amorphous SiO2 with 4.1 OH per nm², TiBr4 adsorbed on a full inhibitor layer of (dimethylamino)trimethylsilane (bound by SiMe3(NMe2) + H* → SiC3H9* + C2H7N; 2.8 per nm²), 1.45 nm² cell | transition-state theory on ωB97M-V//r²SCAN+rVV10 (remark: not checked against measurements; one patch of a glass that a learned potential made; the slab has a lower form; with estimated vibrations) | decadic logarithm of the molecular desorption rate constant in s⁻¹ at 250 °C: 12.7
Ru (0001), bare, H2O adsorbed on a full inhibitor layer of butyl(dimethylamino)dimethylsilane (bound by SiMe2(nBu)(NMe2) → SiC8H20N* + ½ H2; 1.9 per nm²), surface cell area 1.57 nm² | transition-state theory on optB88-vdW//r²SCAN+rVV10 (remark: r2SCAN+rVV10 missed its lab check on layers' densities and losses) | decadic logarithm of the molecular desorption rate constant in s⁻¹ at 150 °C: 12.9
Mo (110), bare, H2 adsorbed on a full inhibitor layer of iodoethane (bound by EtI → C2H5* + I*; 2.6 per nm²), surface cell area 1.54 nm² | transition-state theory on optB88-vdW//r²SCAN+rVV10 (remark: r2SCAN+rVV10 missed its lab check on layers' densities and losses) | decadic logarithm of the molecular desorption rate constant in s⁻¹ at 150 °C: 11.8 | decadic logarithm of the molecular desorption rate constant in s⁻¹ at 250 °C: 11.8 | decadic logarithm of the molecular desorption rate constant in s⁻¹ at 350 °C: 11.8 | decadic logarithm of the molecular desorption rate constant in s⁻¹ at 450 °C: 11.7
bare W(110), Mo(CO)6 adsorbed on a full inhibitor layer of aniline (bound by aniline → C6H6N* + ½ H2; 2.7 per nm²), less one molecule per cell,, 1.48 nm² cell | transition-state theory on optB88-vdW//r²SCAN+rVV10 (remark: not checked against measurements; with estimated vibrations) | decadic logarithm of the molecular desorption rate constant in s⁻¹ at 150 °C: 11.3 | decadic logarithm of the molecular desorption rate constant in s⁻¹ at 250 °C: 12.9
F-terminated TiN(111) (a full F monolayer on the sites of the next N layer), tricarbonyl(2,3-dimethylbutadiene)ruthenium adsorbed, surface cell area 0.93 nm² | transition-state theory on r²SCAN+rVV10 (remark: not checked against measurements) | decadic logarithm of the molecular desorption rate constant in s⁻¹ at 150 °C: 12.0
Si0.5Ge0.5(100)-(2×1):Cl (1 Cl per dimer atom), GeCl4 adsorbed, surface cell area 1.22 nm² | transition-state theory on HSE06-D3(BJ)//r²SCAN+rVV10 (remark: not checked against measurements; one random arrangement of the alloy) | decadic logarithm of the molecular desorption rate constant in s⁻¹ at 150 °C: 12.6
amorphous TiO2 with 4.1 OH per nm², carrying the product of O-H* + MoO2Br2 → O-MoO2Br* + HBr, H2 adsorbed, 1.46 nm² cell | transition-state theory on rev-vdW-DF2//r²SCAN+rVV10 (remark: not checked against measurements; one patch of a glass that a learned potential made; the precursor's own reaction is doubtful) | decadic logarithm of the molecular desorption rate constant in s⁻¹ at 150 °C: 12.6 | decadic logarithm of the molecular desorption rate constant in s⁻¹ at 250 °C: 12.6 | decadic logarithm of the molecular desorption rate constant in s⁻¹ at 350 °C: 12.5 | decadic logarithm of the molecular desorption rate constant in s⁻¹ at 450 °C: 12.5
2×1 reconstruction of Si(100) with one NH2 and one H coadsorbed on each dimer and NH2 at the same end of every dimer in a row, tricarbonyl(trimethylenemethane)ruthenium adsorbed, surface cell area 1.18 nm² | transition-state theory on HSE06-D3(BJ)//r²SCAN+rVV10 (remark: not checked against measurements) | decadic logarithm of the molecular desorption rate constant in s⁻¹ at 150 °C: 11.4 | decadic logarithm of the molecular desorption rate constant in s⁻¹ at 250 °C: 12.5
amorphous HfO2 with 6.7 OH per nm², HfCl4 adsorbed on a full inhibitor layer of benzoic acid (bound by PhCOOH + OH* → C7H5O2* + H2O; 5.0 per nm²), 1.19 nm² cell | transition-state theory on optB88-vdW//r²SCAN+rVV10 (remark: not checked against measurements; one patch of a glass that a learned potential made; with estimated vibrations) | decadic logarithm of the molecular desorption rate constant in s⁻¹ at 150 °C: 11.1 | decadic logarithm of the molecular desorption rate constant in s⁻¹ at 250 °C: 12.1 | decadic logarithm of the molecular desorption rate constant in s⁻¹ at 350 °C: 12.8
Cu (111), bare, (cyclopentadienyl)tris(dimethylamido)hafnium adsorbed on a full inhibitor layer of octylphosphonic acid (bound by OctPO3H2 → PC8H18O3* + ½ H2; 5.4 per nm²), surface cell area 1.48 nm² | transition-state theory on optB88-vdW//r²SCAN+rVV10 (remark: not checked against measurements; with estimated vibrations) | decadic logarithm of the molecular desorption rate constant in s⁻¹ at 150 °C: 11.2 | decadic logarithm of the molecular desorption rate constant in s⁻¹ at 250 °C: 12.7
Ge(100)-(2×1), with one H on each dimer atom, AsH3 adsorbed, 1.28 nm² cell | transition-state theory on ωB97M-V//r²SCAN+rVV10 (remark: not checked against measurements) | decadic logarithm of the molecular desorption rate constant in s⁻¹ at 150 °C: 12.1 | decadic logarithm of the molecular desorption rate constant in s⁻¹ at 250 °C: 12.5 | decadic logarithm of the molecular desorption rate constant in s⁻¹ at 350 °C: 12.8 | decadic logarithm of the molecular desorption rate constant in s⁻¹ at 450 °C: 13.0
amorphous Al2O3 with 7.2 OH per nm², H2 adsorbed on a full inhibitor layer of 2,2,6,6-tetramethyl-3,5-heptanedione (enol) (bound by Hthd + OH* → C11H19O2* + H2O; 1.8 per nm²), 1.11 nm² cell | transition-state theory on optB88-vdW//r²SCAN+rVV10 (remark: r2SCAN+rVV10 missed its lab check on layers' densities and losses; one patch of a glass that a learned potential made; the slab has a lower form) | decadic logarithm of the molecular desorption rate constant in s⁻¹ at 150 °C: 12.9
Ru(chd)(CO)2*-decorated amorphous Ta2O5 (4.7 OH per nm²), made by Ru(chd)(CO)3 → Ru(chd)(CO)2* + CO, H2 adsorbed, surface cell area 1.27 nm² | transition-state theory on rev-vdW-DF2//r²SCAN+rVV10 (remark: not checked against measurements; one patch of a glass that a learned potential made; the precursor's own reaction is doubtful; the slab has a lower form) | decadic logarithm of the molecular desorption rate constant in s⁻¹ at 150 °C: 12.8 | decadic logarithm of the molecular desorption rate constant in s⁻¹ at 250 °C: 12.8 | decadic logarithm of the molecular desorption rate constant in s⁻¹ at 350 °C: 12.7 | decadic logarithm of the molecular desorption rate constant in s⁻¹ at 450 °C: 12.7
β-Si3N4(0001) covered with Cl (6.0 nm⁻²) and NH (6.0 nm⁻²), tetrakis(ethylmethylamido)hafnium adsorbed, surface cell area 1.50 nm² | transition-state theory on ωB97M-V//r²SCAN+rVV10 (remark: not checked against measurements) | decadic logarithm of the molecular desorption rate constant in s⁻¹ at 150 °C: 10.7 | decadic logarithm of the molecular desorption rate constant in s⁻¹ at 250 °C: 12.2
AlN(0001), with NH2 on three in four of the top Al atoms and NH3 on the rest, carrying the product of Mo(PhEt)2 → Mo(PhEt)* + PhEt, H2 adsorbed, 1.00 nm² cell | transition-state theory on rev-vdW-DF2//r²SCAN+rVV10 (remark: not checked against measurements; its electronic state is in doubt; the polar slab has an unscreened field; the precursor's own reaction is doubtful) | decadic logarithm of the molecular desorption rate constant in s⁻¹ at 150 °C: 12.2 | decadic logarithm of the molecular desorption rate constant in s⁻¹ at 250 °C: 12.2 | decadic logarithm of the molecular desorption rate constant in s⁻¹ at 350 °C: 12.1 | decadic logarithm of the molecular desorption rate constant in s⁻¹ at 450 °C: 12.1
hydroxylated m-ZrO2(-111) with 4.5 bridging OH/nm², HfCl4 adsorbed on a full inhibitor layer of acetylacetone (enol) (bound by Hacac + OH* → C5H7O2* + H2O; 3.0 per nm²), less one molecule per cell,, surface cell area 1.33 nm² | transition-state theory on optB88-vdW//r²SCAN+rVV10 (remark: not checked against measurements; the reference layer relaxed to a lower form; with estimated vibrations) | decadic logarithm of the molecular desorption rate constant in s⁻¹ at 150 °C: -4.3 | decadic logarithm of the molecular desorption rate constant in s⁻¹ at 250 °C: 0.2 | decadic logarithm of the molecular desorption rate constant in s⁻¹ at 350 °C: 3.2